{"formula": "Sn2NiMn5N2", "sg": "I4/mmm", "xc": "r²SCAN", "remark": "doubtful: the cell and its end members may not have kept one structure", "enthalpy of mixing ΔH_mix from the Pm-3m end members Mn3SnN and Ni3SnN [meV atom⁻¹]": -35.74}